First-principles data

formula, theory, result
Σ5(310) tilt GB of Cu, "r2SCAN (VASP, on a learned potential's structure, mesh ang: 14)", γGB 0.969 J/m2
(11-22) GB in Ru, r2SCAN, γGB 0.78 J/m2; excess volume per unit grain boundary area 0.133 Å; GB resistance-area product (RA) 0.403 fΩ m²
a Σ13(134) grain boundary in Mo, "r2SCAN (our DFT code, on a learned potential's structure, mesh ang: 32)", γGB 1.97 J/m2